3C-SiC (F-43m), C on Si's site next to a vacancy of Si, 3C polytype, charge -1, spin 3/2, about Cs symmetry, nucleus: C with 3 Si at 1.83 Å, 3.38 Å from the atom with the most spin, mean of 2 alike
functional: DD-PBE0 on HSE06 geometries
isotropic ¹³C hyperfine coupling a: 44.1 MHz
axial ¹³C hyperfine coupling b (A∥ = a + 2b): 16.1 MHz
net spin on the atom (in its Voronoi cell): 0.557 electrons